Computed values

Q: What does RPBE//rev-vdW-DF2 give for the reaction acac* + H2O* → Hacac* + OH* on Cu(111) (Hacac: acetylacetone (enol), acac: acetylacetonate) (remark: not checked against measurements)?
A: The reaction energy (each species adsorbed separately) is -0.10 eV.

Q: What does r2SCAN+rVV10//rev-vdW-DF2 give for the decomposition of surface-bound CCO to surface-bound C2 and oxygen adatom on Ir(100) (remark: not checked against measurements)?
A: The reaction energy (each species adsorbed separately) is 0.92 eV.

Task: estimate the rev-vdW-DF2 result for HCO* → CH* + O* on Al/Ru-terminated RuAl(110) (remark: not checked against measurements).
Answer: reaction energy (each species adsorbed separately) -0.86 eV

Task: estimate the r2SCAN+rVV10 result for the ligand transfer F* + Al(CH3)3 → CH3* + AlF(CH3)2, which hands CH3 to a top Hf atom (originally bonded to 5 F and 3 O; already with 1 CH3 in place of as many F) on m-HfO2(-111) fluorinated to 18.3 F per nm² (1.31 nm² supercell) (remark: not checked against measurements; a surface atom is also pulled from its site; the starting surface has a lower form; the surface is metastable, as it has a lower form).
Answer: reaction energy (from the separated reactants to the adsorbed products, before desorption) -1.47 eV

Task: estimate the optB88-vdW//rev-vdW-DF2 result for AlH2(acac)* → AlH2* + acac* on the Al-terminated NiAl(100) surface (acac: acetylacetonate) (remark: this method puts whole depositions too far uphill; a bond is so stretched that an adsorbate may be little more than its pieces).
Answer: reaction energy (each species adsorbed separately) 0.15 eV

Q: What does r2SCAN+rVV10 give for the reaction O-H* + MgCp2 → O-Mg(C5H5)* + CpH (first ligand exchange) on a-SiO2 (4.1 OH/nm²) (cell area 1.45 nm²) (remark: not checked against measurements; one patch of a glass that a learned potential made; the reference surface relaxed to a lower form)?
A: The reaction energy (from the separated reactants to the separated products) is -0.81 eV, the reaction energy (from the separated reactants to the separated products, at the best site found) is -0.89 eV, the reaction energy (from the separated reactants to the adsorbed products, before desorption) is -1.51 eV and the desorption energy of the gaseous product is 0.70 eV.

Q: What does r2SCAN on r2SCAN+rVV10 geometries give for the reaction Si-O + HBr → Si-Br + H-O of one molecule with one Si-O bond in methyl-terminated OSG (SiCOH) with Me/Si ≈ 0.33 (Si30C10O55H30 cell) (lowest located in a site search for this bond type) (remark: the same calculation in r2SCAN+rVV10 missed its lab check on reaction energies; the glass is a bond-switching model)?
A: The reaction energy (from the free gas and the empty glass, negative if favourable) is -0.13 eV.

Q: What does RPBE//rev-vdW-DF2 give for the reaction Al(hfac)I2* → AlI2* + hfac* on Al/Cu-terminated θ-CuAl2(101) (hfac: hexafluoroacetylacetonate) (remark: this method puts whole depositions too far uphill; the surface itself rearranges)?
A: The reaction energy (each species adsorbed separately) is 0.50 eV.

Q: What does RPBE//r2SCAN+rVV10 give for the reaction O-AlH2(NEtMe2)* + H2O → O-AlH(OH)(NEtMe2)* + H2 (co-reactant's ligand exchange; following O-H* + AlH3(NEtMe2) → O-AlH2(NEtMe2)* + H2; the grafted Al is bonded to one O and one OH of the surface) on (0001)-oriented α-Al2O3 with a hydroxylated surface, 15.3 bridge-bonded OH per nm² (1.37 nm² supercell) (remark: not checked against measurements; other bonds change too)?
A: The reaction energy (from the separated reactants to the separated products) is -0.82 eV, the reaction energy (from the separated reactants to the adsorbed products, before desorption) is -0.80 eV and the desorption energy of the gaseous product is -0.02 eV.

Q: What does rev-vdW-DF2 give for the dissociation of adsorbed SiHCl3 into adsorbed SiHCl2 and Cl on Mo-covered, Si-terminated tetragonal MoSi2(112) (19.4 Mo nm⁻²) (supercell area of 1.24 nm²) (remark: not checked against measurements; an adsorbed state may be short-lived; it may split as it lands; the surface itself rearranges; the layer rearranges into a lower form than its reference; a pose with a barely broken bond is lower)?
A: The reaction energy (each species adsorbed separately) is -3.45 eV.

Task: estimate the HSE06-D3(BJ)//r2SCAN+rVV10 result for the reaction SiCl3* → SiCl2* + Cl* (further dissociation; following Si2Cl6 → SiCl3* + SiCl3*; the grafted Si is bonded to one O of the surface; SiCl3 = trichlorosilyl) on adsorbate-free (10-10) surface of wurtzite-type ZnO (1.34 nm² supercell) (remark: not checked against measurements).
Answer: reaction energy -0.73 eV

Q: What does optB88-vdW//rev-vdW-DF2 give for Si2H6* dissociation to SiH3SiH2* + H* over Si-precovered, Si-terminated NbSi2(10-12) (13.7 adatoms/nm²) (supercell area of 1.53 nm²) (remark: not checked against measurements; the layer has a lower arrangement that the search missed)?
A: The reaction energy (each species adsorbed separately) is -0.98 eV.

Task: estimate the r2SCAN+rVV10//rev-vdW-DF2 result for the reaction H2* → 2 H* on Ru(10-15) precovered with 1.8 chd per nm² (1.69 nm² cell, chd: 1,3-cyclohexadiene) (remark: not checked against measurements; an adsorbed state may be short-lived; it may split as it lands).
Answer: reaction energy (each species adsorbed separately) -0.82 eV

Task: estimate the RPBE//rev-vdW-DF2 result for the reaction Rh(Cp)* + O* → Rh* + cyclo[CH(O)CHCHCHCH]* on Rh(100) (remark: this method puts whole depositions too far uphill).
Answer: reaction energy (each species adsorbed separately) 0.89 eV

Task: estimate the RPBE//rev-vdW-DF2 result for the reaction HCN* → CH* + N* on Pt(111) (remark: not checked against measurements).
Answer: reaction energy (each species adsorbed separately) -0.30 eV

Q: What does HSE06-D3(BJ)//r2SCAN+rVV10 give for the reaction SiH2CH3* → SiH2* + CH3* (decomposition of an adsorbed fragment; the group's CH3 moves to a surface Si atom that is two bonds from its site, and its Si atom bonds to a surface Ge atom that is two bonds from its site) at the two atoms of one dimer (Si-SiH2CH3 and Si-H) on otherwise clean 2×1 surface of fully strained Si0.5Ge0.5(001) on Si, in-plane strain −2.0% (2.36 nm² supercell) (remark: not checked against measurements; a state with two lone dangling bonds may have a lower, spin-polarized form; one random arrangement of the alloy; the reference surface relaxed to a lower form)?
A: The reaction energy is 0.02 eV.

Task: estimate the optB88-vdW//rev-vdW-DF2 result for the surface reaction AlClI* → AlI* + Cl* over η2-CuAl(001) (Al/Cu termination, b < c < a setting) (remark: this method puts whole depositions too far uphill).
Answer: reaction energy (each species adsorbed separately) -0.11 eV

Task: estimate the RPBE//r2SCAN+rVV10 result for the reaction GaCl3(g) → GaCl2* + Cl* (dissociative adsorption; GaCl2 goes to the N rest atom and Cl to the Al adatom) at an adatom and the nearest rest atom (bare Al and bare N) on clean Al-adatom AlN(000-1)-(2×2) surface (1.00 nm² supercell) (remark: not checked against measurements; other bonds change too).
Answer: reaction energy (from the separated reactants to the product) -3.85 eV

Q: What does rev-vdW-DF2 give for the reaction Mo(N(CH3)2)4* → Mo(N(CH3)2)3* + N(CH3)2* on Mo(321) precovered with 7.2 C per nm² (1.67 nm² cell) (remark: this method puts whole depositions too far uphill; the surface itself rearranges; an adsorbed state may be short-lived)?
A: The reaction energy (each species adsorbed separately) is -2.89 eV.

Q: What does rev-vdW-DF2//r2SCAN+rVV10 give for the reaction O-H* + O-AlEt2* → (O)2AlEt* + C2H6 (later ligand exchange; following O-H* + AlEt3 → O-AlEt2* + C2H6; the grafted Al is bonded to one O and one OH of the surface) on amorphous Ta2O5 with 4.7 OH per nm² (1.27 nm² cell) (remark: not checked against measurements; one patch of a glass that a learned potential made)?
A: The reaction energy (to the separated products) is -0.38 eV, the reaction energy (to the separated products, at the best site found) is -0.84 eV, the reaction energy (to the adsorbed products, before desorption) is -0.67 eV and the desorption energy of the gaseous product is 0.29 eV.

Task: estimate the rev-vdW-DF2 result for SiCl2CH2CHCH2(ads) → SiClCH2CHCH2(ads) + Cl(ads) on NiSi(010) (Ni/Si termination, b < a < c) (remark: not checked against measurements).
Answer: reaction energy (each species adsorbed separately) -0.17 eV

Q: What does r2SCAN on r2SCAN+rVV10 geometries give for the reaction Se-Se + H2S → Se-SH + H-Se of one molecule with one Se-Se bond in glassy GeSe2 (representative 2.35 Å Se–Se bond, attacked Se with 1 Se + 1 Ge neighbours, leaving Se with 1 Se + 1 Ge at 94° to the bond) (remark: the same calculation in r2SCAN+rVV10 missed its lab check on reaction energies; a learned potential made the glass)?
A: The reaction energy (from the free gas and the empty glass, negative if favourable) is 0.40 eV.

Q: What does rev-vdW-DF2 give for the reaction Hf(cyclo[C(CH2)CHCHCHCH])(MeCp)* → Hf(MeCp)* + cyclo[C(CH2)CHCHCHCH]* on Si-terminated HfSi(210) (axes b < c < a) (remark: this method puts whole depositions too far uphill; an adsorbate's ring lies on the surface, and has nearly left its metal)?
A: The reaction energy (each species adsorbed separately) is 0.36 eV.

Q: What does RPBE//rev-vdW-DF2 give for the reaction Hf(NH)Br3* → HfBr3* + NH* on Hf/N-terminated HfN(100) (remark: this method puts whole depositions too far uphill)?
A: The reaction energy (each species adsorbed separately) is 1.99 eV.

Task: estimate the r2SCAN+rVV10//rev-vdW-DF2 result for the reaction Al(CH3)3* → Al(CH3)2* + CH3* on Al/Sc-terminated Al3Sc(111) precovered with 5.2 I per nm² (1.16 nm² cell) (remark: this method puts whole depositions too far uphill; the layer rearranges into a higher form than its reference, and a lower one may exist).
Answer: reaction energy (each species adsorbed separately) -0.28 eV

Q: What does rev-vdW-DF2//r2SCAN+rVV10 give for the etch step (*Si)SiBr3 + HBr(g) → *SiH + SiBr4(g) (HBr breaking the last Si-Si back bond; once the site has reacted with 2 HBr) on (111) surface of silicon with every outermost atom terminated by a single hydrogen atom (cell area 1.15 nm²) (remark: not checked against measurements; may include the relief of strain in an etched pit)?
A: The reaction energy (from the separated reactants to the separated products) is -1.03 eV, the reaction energy (from the separated reactants to the adsorbed products, before desorption) is -1.48 eV and the desorption energy of the gaseous product is 0.45 eV.

Task: estimate the RPBE//rev-vdW-DF2 result for Si3H8* → SiH3SiHSiH3* + H* on Co/Si-terminated CoSi(100) with 0.6 iPr-dad per nm² (1.56 nm² cell, iPr-dad: 1,4-diisopropyl-1,4-diazabutadiene) (remark: not checked against measurements; an adsorbate has partly split; an adsorbed state may be short-lived; it may split as it lands).
Answer: reaction energy (each species adsorbed separately) -0.46 eV

Q: What does RPBE//rev-vdW-DF2 give for CoCl2(ads) → CoCl(ads) + Cl(ads) on Si-terminated CoSi2(111), N(CH3)2-precovered at 3.6 nm⁻² (supercell area of 1.12 nm²) (remark: this method puts whole depositions too far uphill)?
A: The reaction energy (each species adsorbed separately) is -0.79 eV.